V$_6$Cr$_5$Fe (space group #71) was studied in DFT-r2SCAN, where its resistivity times mean free path along worst axis equals 10.2 ×10⁻¹⁶ Ω m² and its spin polarisation of current equals -27 %.